Crystal, Symmetry, System, Method, Remark, Electron band mass [m₀], observed
W2TeO9, Cmmm, +3% shear strain between [001] and [010], PBE, doubtful, 0.26, -
Sr2TiSnO6 (strontium titanium tin oxide), "P4/m, tetragonal", -, PBEsol, -, 0.47, -
zinc blende ZnS, -, uniaxial strain ∥ [001]: +1.6%, PBE, -, 0.17, "unstrained ZnS (zincblende, F-43m): electron mass = 0.34 m_e (average mass at zone centre)"
HfZr2SiO8, C2/m, -, r2SCAN, doubtful, 0.74, -
Zn3S2Se, P3m1, +2.4% biaxial strain in the (11-20) plane, LDA, -, 0.11, -
GeSiAs2Cl2, "C2, monoclinic", -, PBE+D3(BJ), -, 0.59, -
Ta2O5 (tantalum oxide), "Cmmm, orthorhombic", +3% isotropic strain within the (001) plane, SCAN, doubtful, 0.44, -
K2PtC2 (potassium platinum carbide), "P-3m1, trigonal", -, TPSS, -, 0.27, -
CuBiTeCl2, Cmcm, -, optB88-vdW, -, 0.32, -
ordered Al0.5Sc0.5N, "P3m1, trigonal", -, r2SCAN+rVV10, -, 0.41, -
brookite (TiO2), -, "[001] axis strained by -3%, remaining dimensions unchanged", PBE, -, 1.49, "unstrained TiO2 (anatase, I41/amd): electron mass = 1 m_e (approximate)"
In2GaYN4, Pm, at 6 GPa, PBEsol, -, 0.13, -
Mg3Cd4HgSe8 (magnesium cadmium mercury selenide), "Pm, monoclinic", -1% isotropic strain within the (010) plane, LDA, -, 0.09, -
ordered WS0.75Se1.25, "P3m1, trigonal", "(0001) plane strained biaxially by +2%, remaining dimensions unchanged", r2SCAN+D3(BJ), -, 0.40, -
Mg2SnGeO6, R3, -, AM05, -, 0.26, -
anatase HfO2, -, +1% isotropic strain within the (001) plane, LDA, -, 0.57, -
ZrSi5N8, I-4, -1.5% biaxial strain in the (001) plane, GFN1-xTB (tight binding), -, 3.88, -
NiPS3, C2/m, -1% biaxial strain in the (001) plane, r2SCAN+rVV10, doubtful, 1.73, -
LiAgH2 (lithium silver hydride), "R-3m, rhombohedral", -, PBE, -, 0.15, -
SnCdTe2 (tin cadmium telluride), -, two-dimensional structure, rSCAN, -, 0.31, -
CsAu3PCl, P3m1, -, PBEsol, -, 0.16, -
Cs4SnS4 (cesium tin sulfide), "P-43m, cubic", -, PBE, -, 0.50, -
K2CdF2Cl2, I4/mmm, -, vdW-DF2, -, 0.50, -
Mg3Al2N4 (magnesium aluminum nitride), "C2/c, monoclinic", +3% isotropic strain within the (100) plane, PBE, -, 0.25, -
LaZnPO, "P4/nmm, tetragonal", "(100) plane strained biaxially by +1%, remaining dimensions unchanged", PBE, -, 0.26, -
cubic perovskite KPbCl3, -, -, optB88-vdW, -, 0.27, -
In3GaN4, P63mc, -1% biaxial strain in the (10-10) plane, LDA, doubtful: the gap is so narrow that the bands may be inverted, 0.04, -
PbSi9, I-4, +1.8% shear strain between [110] and [001], GFN1-xTB (tight binding), doubtful: the gap is so narrow that the bands may be inverted, 0.66, -
B3N2As, "P-6m2, hexagonal", -, r2SCAN+rVV10, doubtful: the gap is so narrow that the bands may be inverted, 0.13, -
GaAl2B3N6, "P3m1, trigonal", -, WC, -, 0.59, -
TaNbN2, Imm2, -, revPBE, -, 0.47, -
Cs2LiBiBr6, Fm-3m, +0.5% uniaxial strain along [111], GLLB-SC, doubtful, 0.56, -